Calculated properties

am-InGaZnO$_{4}$, O atom (neighbours Zn at 1.95 Å (which has 3 O), Zn at 1.98 Å (4 O), In at 2.15 Å (6 O), In at 2.34 Å (6 O); 2.83 Å from the defect) at an O vacancy holding one H (charge 0; as H on metal; the missing O was bonded to 1 In, 1 Ga and 1 Zn; nearest metals In at 1.9 Å, Zn at 2.0 Å, Ga at 2.3 Å, In at 2.8 Å and In at 3.5 Å) by r2SCAN (remark: not checked against measurements; a learned potential made the glass; it may ionize in a larger cell; this form is never the stable one in HSE06) -> oxygen-17 isotropic hyperfine coupling (HFC) -51.1 MHz, principal ¹⁷O hyperfine coupling constant of smallest magnitude -41.9 MHz, principal ¹⁷O hyperfine coupling constant of intermediate magnitude -42.1 MHz, oxygen-17 principal hyperfine parameter A of largest magnitude -69.2 MHz